Computed values

FeNi (#221) by DFT (PBEsol) (remark: doubtful: the cell and its end members may not have kept one structure) → ΔE_mix vs. Im3̄m Fe and Im3̄m Ni 56.88 meV per atom
Fe₃Ni (#225) by EAM (force field) (remark: doubtful: the cell and its end members may not have kept one structure) → ΔE_mix vs. Im3̄m Fe and Im3̄m Ni 51.22 meV per atom
FeNi3 (Fm-3m) by WC (remark: doubtful: the cell and its end members may not have kept one structure) → ΔE_mix vs. Im3̄m Fe and Im3̄m Ni -58.12 meV per atom